Calculated properties

oxygen vacancy near the interface between Al2O3 and In-terminated InAs(001), 0.4 Å into the amorphous Al2O3 from interface 1, the upper cation-terminated (001) face of InAs against Al2O3
functional: HSE06
remark: one site in one model; shallow levels aren't counted; includes a wider rearrangement of the stack; a lower structure may be missing
stable charge from the valence band maximum to the conduction band minimum of InAs: 2 e